In the lab, BaGeO3 (hexagonal) shows a density of 4.73 g/cm³. According to r2SCAN, cubic perovskite BaGeO3 (space group Pm-3m) (started as Pm-3m) has a cell length a of 3.921 Å, a mass density of 7.108 g/cm3, an average nearest-neighbour interatomic distance of 2.123 Å and a shortest distance between barium and a neighbouring atom of 2.772 Å.
According to LDA, Al2SeS (space group P-6m2) (remark: doubtful: it includes the strain energy of another functional's geometry) has a formation energy from the elements of -0.81 eV/atom.
At the PBEsol level, PdIr (space group R-3m) ((0001) in-plane biaxial strain of -2.4%) shows a density of electronic states g(E) within roughly 0.2 eV on either side of the Fermi level of 1.285 states/eV per atom, an average electron speed at the Fermi level of 4.001 10⁵ m/s, a strain energy of 33.56 meV per atom and an average of the two in-plane principal stresses (tension taken as positive) of -16.30 GPa.
According to PBEsol, anti-CdI2-type Ti2O (external pressure of 2 GPa) has a ΔV/V0 of -0.996 %.
According to GFN1-xTB (tight binding), SnSi3C2Ge2 (space group Cmm2) has a density of electronic states g(E) within roughly 0.2 eV on either side of the Fermi level of 0.266 states/eV per atom, a Voigt–Reuss–Hill shear modulus of 48.07 GPa, a Hill Young's modulus EH of 127.4 GPa, a Poisson's ratio from the Hill-averaged bulk and shear moduli of 0.325, a polycrystalline longitudinal elastic wave velocity vl of 6.251 km/s and a polycrystalline shear wave velocity of 3.184 km/s.
At the PBE level, Sr3Zr2NbO9 (space group P-3m1) (+1.5% axial strain in the [11-20] direction) shows a cell length a of 5.854 Å, a lattice parameter c of 7.121 Å, a mass density of 5.311 g/cm3 and a mean transverse strain ε_trans of -0.460 %.
At the PBEsol level, VNb2N3 (space group P-6m2) (same cell size and shape as VW2N3) shows a density of electronic states g(E) within roughly 0.2 eV on either side of the Fermi level of 0.135 states/eV per atom.
At the PBEsol level, LiPdIn2 (space group Fm-3m) shows a density of electronic states g(E) within roughly 0.2 eV on either side of the Fermi level of 0.265 states/eV per atom and an average electron speed at the Fermi level of 10.36 10⁵ m/s.